{"formula": "tetragonal OsRePrSi2", "sg": "No. 119", "xc": "r2SCAN meta-GGA", "enthalpy of formation [eV atom⁻¹]": -0.6}
{"formula": "monoclinic GeIrSe", "sg": "No. 14", "xc": "r²SCAN+rVV10", "average volume per atom [Å3/atom]": 18}
{"formula": "monoclinic NbTiSrTl5Se8", "sg": "No. 4", "case": "start: r²SCAN", "xc": "G₀W₀@r²SCAN", "minimum direct gap from r²SCAN-based G₀W₀ [eV]": 2.72, "difference between the direct and fundamental band gaps (G0W0 from r2SCAN) [eV]": 0.00}
{"formula": "tetragonal VNbO4", "sg": "No. 113", "xc": "r²SCAN+U", "enthalpy of formation [eV atom⁻¹]": -2.8}
{"formula": "RbZnBrCl2", "sg": "Pnma", "xc": "r2SCAN meta-GGA", "bulk elastic modulus [GPa]": 14}
{"formula": "scheelite-type lead molybdate", "case": "temperature: 900, bands: hse06, carriers: electrons, doping: 19", "xc": "perturbation theory (r²SCAN)", "clamped-ion permittivity ε∞ used for AMSET transport calculations": 4.9}
{"formula": "cubic Ni3Li", "sg": "No. 221", "xc": "r2SCAN meta-GGA", "bulk elastic modulus [GPa]": 148}
{"formula": "rhombohedral AlGeSe", "sg": "No. 166", "xc": "r²SCAN+rVV10", "magnetic moment [μ_B/atom]": 0.0}
{"formula": "cubic Ru2BaH6", "sg": "No. 227", "xc": "r2SCAN meta-GGA", "elastic shear modulus [GPa]": 51.9, "elastic modulus [GPa]": 133}
{"formula": "monoclinic GeOF2", "sg": "No. 15", "xc": "HSE06 hybrid DFT", "highest zone-centre vibrational wavenumber from HSE06, excluding the LO shift [1/cm]": 972, "band strength A of the most intense infrared absorption with the HSE06 hybrid functional [km/mol per formula unit]": 514, "HSE06 total integrated infrared absorption intensity per unit volume [km/mol per Å³]": 43.64, "fraction of the total IR intensity in the strongest line (HSE06) [%]": 27}
{"formula": "SrLa2O2(O2)2", "sg": "C2/m", "xc": "r2SCAN meta-GGA", "average volume per atom [Å3/atom]": 15}
{"formula": "ScHf2Ir2PtSnBiTe", "sg": "Imm2", "xc": "r2SCAN meta-GGA", "energy relative to competing phases [meV atom⁻¹]": 52}